Simulation summary

Compound & Symmetry & Case & Method & Remark & Result \\
\hline
Cu2Al3 & P-3m1 & interstitial C, having pushed one Cu off its site & RPBE & not checked against measurements; a lower pair with a displaced host atom isn't counted & ΔEf relative to the most stable C site (Cu-rich limit set by E_f = 0 for a native defect) 0.30 eV; ΔEf relative to the most stable C site (Al-rich limit set by E_f = 0 for a native defect) 0.59 eV; formation energy relative to the most stable C site, at the midpoint of the chemical potential range 0.43 eV \\
a-InGaZnO (In:Ga:Zn = 5:1:6) & - & H atom (of a hydroxyl; nearest O at 0.976 and 2.04 Å; its O has Zn at 1.94 Å (which has 4 O), In at 2.14 Å (5 O)) at interstitial H (charge -1; as a hydroxyl; nearest metals Zn at 2.3 Å, In at 2.5 Å, Ga at 2.8 Å, In at 3.0 Å and Zn at 3.2 Å) & r2SCAN & such values missed their lab check, which had only other elements; a learned potential made the glass; it may ionize in a larger cell; metals trap two of the electrons, and in HSE06 such forms are almost never as stable as charge +1; includes a lasting rearrangement of the glass & ²H quadrupolar coupling constant (C_Q) 0.264 MHz; EFG tensor asymmetry 0.08 \\
reaction Sc(N(CH3)2)3* → Sc(N(CH3)2)2* + N(CH3)2* on Sc/Si-terminated ScSi(010) (axes c < a < b) & - & - & rev-vdW-DF2 & - & Sc-N bond length in the transition state (breaking bond) 4.00 Å; TS imaginary mode frequency with a frozen slab (absolute value) 42 cm-1; net atomic Bader charges summed over the adsorbate in the transition state -0.80 e; zero-point energy contribution to the forward activation barrier -0.05 eV \\
clean Cu(111) & - & band of the in-plane vibration of H bonded to three Cu (2 modes per cell) at the reacting site after the step EtSH → SEt* + H* (EtSH dissociates at a bond to H), 0.9 nm² cell & PBEsol & not checked against measurements; the product may have lower forms & infrared intensity I⊥ (per cell, field perpendicular to the surface plane) 0.1 km/mol \\
hafnium silicate & I4₁/amd & hydrogen-silicon pair (Hᵢ–Si_{Hf}), charge +1, atom: O with 2 Si at 1.67 to 1.69 Å and 1 Hf at 2.19 Å, 1.7 Å from the defect & r2SCAN ΔSCF & such values missed their lab check & binding-energy shift of the O 1s photoemission peak from its position in the defect-free material 1.82 eV; O 1s BE shift due to initial-state effects, relative to the perfect lattice 1.44 eV; final-state relaxation contribution to the O 1s BE shift from the perfect-lattice value 0.38 eV \\
(V_N + F) near the interface of polar-oriented Al₀.₂₅Ga₀.₇₅N with overlying Si₃N₄ & - & 3.9 Å into the Al0.25Ga0.75N from interface 1, the metal face, (0001), of Al0.25Ga0.75N against Si3N4 & HISS & one site in one model; the same calculation in HSE06 missed its lab check & (+2/0) charge transition level above the VBM of Al₀.₂₅Ga₀.₇₅N 3.16 eV \\
Si(100)-(2×1), with one OH and one H on each dimer, and every OH on the same side of the row & - & reacted SiH2 (turned into H3OSi (with OH from the slab, on Si)), coverage 0.85 per nm² & r2SCAN on r2SCAN+rVV10 geometries & the surface is metastable, as it has a lower form; other products may be lower & E_vac(with adsorbate) − E_vac(without adsorbate) 0.36 eV \\
C-site vacancy in the interface region of SiO₂ on a 4H-SiC(11̄00) substrate & - & 1.2 Å into the 4H-SiC from interface 2, at a site bonded to 4 Si & TASK & one site in one model; the same calculation in HSE06 missed its lab check & effective electron correlation energy, U_eff, of the defect in charge state 0 1.62 eV \\
wurtzite aluminum nitride & P6₃mc & titanium-gallium pair (Ti_{Al}–Ga_{Al}), charge 0, spin 1/2, about C1 symmetry, nucleus: Al with 4 N at 1.87 to 1.89 Å, 3.19 Å from the atom with the most spin & PBEsol on HSE06 geometries & the isotropic part lacks core polarization & ²⁷Al Fermi contact coupling A_iso 10.4 MHz; ²⁷Al anisotropic hyperfine constant b (A∥ = a + 2b) 0.82 MHz \\
α-cristobalite SiO₂(101) surface with 4.9 single silanol groups per nm² & - & band of the C-C stretch of CH bonded to two C and Ru (mixed with the bend of CH bonded to two C and Ru; the higher in wavenumber of 2 such; 2 modes per cell) at the reacting site after the step O-H* + RuCpEt(CO)2 → O-Ru(C5H5)(CO)2* + C2H6, 1.6 nm² cell & rev-vdW-DF2 & such values missed their lab check in r2SCAN+rVV10; the product may have lower forms & harmonic freq. (intensity-weighted avg.) 1346 cm-1 \\
wurtzite gallium nitride & P6₃mc & vacancy-manganese pair (V_{N}–Mn_{Ga}), charge +2, spin 3/2, about Cs symmetry, nucleus: Ga with 4 N at 1.93 to 1.99 Å, 3.17 Å from the atom with the most spin, mean of 2 alike & PBEsol on HSE06 geometries & may be spin-contaminated; the isotropic part lacks core polarization & isotropic hf interaction constant a of ⁶⁹Ga 25.0 MHz; dipolar hyperfine coupling T(⁶⁹Ga) (A∥ = A_iso + 2T) 1.87 MHz \\
silicon dangling bond with two Si neighbors and one O neighbor, near the interface between Si(001) and HfSiO₄ & - & 0.7 Å into the Si from interface 1, the upper (001) face of Si against HfSiO4, total charge 0, reaction: Si-H + H′2 → Si-H′ + HH′ & r2SCAN + transition-state theory with a kT/h prefactor & one path at one site in one model; the same calculation in HSE06 missed its lab check & lg(kf/s⁻¹), ZPE-corrected, at 125 °C -13.8; lg(kf/s⁻¹), ZPE-corrected, at 400 °C -2.7 \\